Simulation summary

Neutral V_Ca in tetragonal SrCa2Au (space group #123) (32-site supercell) was studied in PBEsol, where its mean density of states in a window of roughly ±0.4 eV centred on EF equals 0.893 states/eV per atom.

Neutral V_P (site 7 of 7) in rhombohedral In5GaAlP7 (space group #160) (42-site supercell) was studied in AK13 (remark: doubtful), where its net μ_spin per cell equals 1.002 μB.

Within HSE06, the (100) surface plane of orthorhombic LaMn2SiN (space group #63) (5.7 Å slab) (remark: not the ground state; doubtful) is found to have a WF of 3.26 eV.

orthorhombic Ti3VS8 (space group #71) was studied in LDA (remark: doubtful: it includes the strain energy of another functional's geometry), where its E_f equals -1.21 eV/atom.